Simulation summary

HSE06 hybrid DFT predicts that substitutional Ca on the Si site in 4H-silicon carbide (P6_3mc, #186) (4H polytype, charge -1, spin 1/2, on the quasi-cubic site of Si, about Cs symmetry, nucleus: Si with 4 C at 1.87 to 1.89 Å, 3.21 Å from the atom with the most spin) (remark: rough, as it's sensitive to the k-mesh; the isotropic part lacks core polarization) has a ²⁹Si isotropic hf coupling (A_xx + A_yy + A_zz)/3 of -5.46 MHz and an anisotropic ²⁹Si hyperfine constant b (A∥ = a + 2b) of -0.73 MHz.
r2SCAN on HSE06 geometries predicts that Pt on Si's site next to S on Si's site in diamond cubic Si (Fd-3m) (charge -1, spin 1/2, about Cs symmetry, nucleus: Si with 4 Si at 2.36 to 2.39 Å, 4.03 Å from the atom with the most spin, mean of 2 alike) (remark: this charge is never the stable one; rough, as it's sensitive to the k-mesh; the isotropic part lacks core polarization) has a ²⁹Si isotropic hf coupling (A_xx + A_yy + A_zz)/3 of -13.6 MHz and an anisotropic ²⁹Si hyperfine constant b (A∥ = a + 2b) of -2.32 MHz.